Computed values

Q: What does PBEsol ΔSCF on r2SCAN+rVV10 geometries give for a Hf atom (bonded to 4 O, and to 2 O of the surface) of intact adsorbed Hf(OMe)4 on (101) surface of α-cristobalite SiO2 with a single-silanol density of 4.9 nm⁻² (adsorbed at an areal density of 0.61/nm²) (remark: its lab check passed, but had no case like this; its calibration, in a metal, may not carry over; less sure for a transition metal in a compound)?
A: The Hf 4f7/2 binding energy (referenced to the vacuum level of the adsorbate-free surface, calibrated to one measured line) is 21.34 eV.